Computed values

With HSE06-D3(BJ) on r2SCAN+rVV10 geometries, we obtain for ML PtSe$_2$ atop polar ML CuInP$_2$Se$_6$ (√3×√3 on 1×1 cells, rotated by 30°, the polar layer strained to fit, as the polar layer's dipole switches from away from PtSe2 to toward it) (remark: not checked against measurements) an electrostatic potential step change, top minus bottom vacuum of 0.684 V.